Pd₅RhTe₄ (110) (space group C2, #5) was studied in the study of a molecule's splitting in DFT (r2SCAN, on a path from the gas that only a learned potential relaxed) (remark: on the PdRhTe2 side of (110)), where its barrier to splitting gaseous H2S in r2SCAN equals 0.00 eV. Within r²SCAN, Mn₃PbPd₆ (001) (space group C2/m, #12) (remark: on (001), next to Pd) is found to have a barrier to splitting gaseous H2S in r2SCAN of 0.03 eV, a barrier to splitting adsorbed H2S in r2SCAN of 0.31 eV, a transition-state energy for splitting H2S in r2SCAN of 0.03 eV and an energy of H2S's fragments side by side in r2SCAN of -0.72 eV. Within the study of a molecule's splitting in DFT (r2SCAN, on a path from the gas that only a learned potential relaxed), the (111) surface of L12 Ni3Sn (space group Pm-3m) (remark: on (111)) is found to have a barrier to splitting gaseous H2S in r2SCAN of 0.00 eV. The (011) surface of MnP-type PdSi (space group Pnma) was studied in r²SCAN (remark: on (011), with the saddle 0.22 eV below the gas), where its barrier to splitting gaseous H2S in r2SCAN equals 0.00 eV. Within r²SCAN, MnPd₃Zn₂ (001) (space group P2/m, #10) (remark: on (001), S next to Pd and Zn, H to Pd) is found to have a barrier to splitting gaseous H2S in r2SCAN of 0.01 eV, a barrier to splitting adsorbed H2S in r2SCAN of 0.35 eV and a transition-state energy for splitting H2S in r2SCAN of 0.01 eV. BiMn₃Pd₆ (001) (space group C2/m, #12) was studied in r²SCAN (remark: on (001), next to Pd), where its barrier to splitting gaseous H2S in r2SCAN equals 0.15 eV, its barrier to splitting adsorbed H2S in r2SCAN equals 0.34 eV, its transition-state energy for splitting H2S in r2SCAN equals 0.15 eV and its energy of H2S's fragments side by side in r2SCAN equals -0.63 eV.